{"formula": "LaPdMnGe2", "sg": "I-4m2", "case": "at 5 GPa", "xc": "HSE06", "calculated E_gap [eV]": 0.00}
{"formula": "Ta2Cu", "sg": "P21/m, #11", "xc": "GGA-PBEsol", "calculated E_gap [eV]": 0.00}
{"formula": "TaAlC2", "sg": "P4/mmm, #123", "case": "fixed HfAlC2 cell", "xc": "HISS+SOC", "calculated E_gap [eV]": 0.00}
{"formula": "Co2AlSi2", "sg": "P-3m1", "case": "+3% biaxial strain in the (0001) plane, other dimensions held", "xc": "MS-PBEl", "calculated E_gap [eV]": 0.00}
{"formula": "RhAl", "sg": "P213, #198", "xc": "r²SCAN+SOC", "calculated E_gap [eV]": 0.00}
{"formula": "Mg2Au4SeS7", "sg": "P1, #1", "xc": "HSE06", "calculated E_gap [eV]": 1.35}
{"formula": "MgHfZrPd", "sg": "P4mm, #99", "xc": "r²SCAN+SOC", "calculated E_gap [eV]": 0.00}
{"formula": "Ca2AlAsO6", "sg": "Fm-3m, #225", "case": "fixed Sr2AlAsO6 cell", "xc": "M11-L", "calculated E_gap [eV]": 1.88}